Calculated properties

non-crystalline InGaZnO₄, O atom (bonded to 1 In and 2 Ga; 2.37 Å from the defect) at an O vacancy holding two H (charge +2; as one H on metal and a hydroxyl; the missing O was bonded to 2 In and 1 Ga; nearest metals Ga at 1.8 Å, In at 2.1 Å, In at 3.0 Å, Ga at 3.7 Å and Ga at 3.7 Å) by DFT-r2SCAN (remark: not checked against measurements; a learned potential made the glass; without the cell's charged background, about 0.2 eV higher per unit of positive charge; with the core hole its sign may differ) → O 1s binding energy shift without final-state effects, relative to the O average in the defect-free film 0.44 eV, O 1s binding energy shift in the initial-state approximation, relative to the same atom without the defect 0.44 eV